First-principles data

When the (11-20) surface of WSiC2 (P63mc) (7.7 Å film) is calculated with GGA-PBE, the electron work function is 4.66 eV.
We ran LDA on a 2D slab of Ge₂Si (I4/mmm, No. 139) (4-layer stack) and found that its electron work function is 4.70 eV.
We ran GGA-PBE on WGeSi (110) (I4mm, No. 107) (d_slab = 11.5 Å) and found that its electron work function is 4.32 eV.
When a (001) film of NbB (about 8 Å thick) is calculated with LDA, the electron work function is 3.58 eV.
We ran GGA-PBE on CoAuSi₂ (010) (Pmc2₁, No. 26) (d_slab = 6.0 Å) and found that its electron work function is 4.42 eV.
When Nb₂CN (11-20) (P3m1, No. 156) (d_slab = 6.5 Å) is calculated with GGA-PBEsol, the electron work function is 3.81 eV.
When a 2D slab of 2H-LaBr₂ (P6₃/mmc, No. 194) (1 ML) is calculated with LDA, the electron work function is 4.30 eV.
We ran LDA on a film with its surfaces parallel to the (010) planes of LiBC₅ (t_film ≈ 12 Å, surface ∥ parent {10-10}_hex, Si replacing the outermost C) and found that its electron work function is 4.05 eV.
We ran GGA-PBEsol on FeMoSi₂ (001) (P2₁, No. 4) (d_slab = 14.0 Å) and found that its electron work function is 3.93 eV.
When a (001) film of Ta2WSi6 (about 13 Å thick ({0001} on the underlying hexagonal axes), with Nb for the outermost Ta) is calculated with GGA-PBE, the electron work function is 3.95 eV.
When a Bi atom occupying a S lattice site (Bi_S) (next to 3 Rh) in a sheet of SbRhS₄ (with 4.17% bismuth) is calculated with GGA-PBE (remark: doubtful), the electron work function is 5.44 eV.
When the (110) surface of HfZrC2 (P4/mmm) (11.5 Å film) is calculated with rev-vdW-DF2, the electron work function is 4.31 eV.
When the (100) surface of TiTaGeSi3 (C2) (6.3 Å film) is calculated with AM05, the electron work function is 4.16 eV.
When Pt₂GeSi (010) (P2₁/m, No. 11) (d_slab = 7.3 Å) is calculated with BLYP, the electron work function is 4.30 eV.
We ran LDA on a (100) film of InAl6 (about 14 Å thick ({221} on the underlying cubic axes)) and found that its electron work function is 4.16 eV.
When Ta₃Ge₂Si₄ (001) (C222, No. 21) (d_slab = 6.7 Å) is calculated with GGA-PBE, the electron work function is 4.24 eV.
When a (10-11) film of LaGa2 (about 9 Å thick, with Pd for the outermost Ga) is calculated with GGA-PBEsol, the electron work function is 3.17 eV.
When a 2D slab of TiMo₃Te₈ (Pm, No. 6) (2-layer stack) is calculated with PBE+D3(BJ) (remark: doubtful), the electron work function is 4.85 eV.
When MgAl₂ (010) (Cmmm, No. 65) (d_slab = 18.9 Å) is calculated with GGA-PBE, the electron work function is 3.82 eV.
We ran AM05 on NiCuAl (010) (Cm, No. 8) (d_slab = 6.8 Å) and found that its electron work function is 4.09 eV.
When CoNiAl₂ (110) (P4/mmm, No. 123) (d_slab = 8.2 Å) is calculated with GGA-PBE, the electron work function is 4.80 eV.
We ran GGA-PBEsol on LaZn₂ (110) (Imma, No. 74) (d_slab = 7.9 Å) and found that its electron work function is 3.15 eV.
We ran GGA-PBE on PtPdMg₂ (010) (C2/m, No. 12) (d_slab = 9.0 Å) and found that its electron work function is 3.82 eV.
When rock-salt ZrC (001) (Fm-3m, No. 225) (d_slab = 11.8 Å) is calculated with LDA, the electron work function is 4.42 eV. Experimentally, ZrC (Fm-3m) has a work function of 3.8 eV.